MnFe2Co8Ni in Cmm2 was studied in HSE12, where its calculated band gap equals 0.00 eV. CaAgGe₂ in P2₁/m, no. 11 was studied in HISS, where its calculated band gap equals 0.00 eV.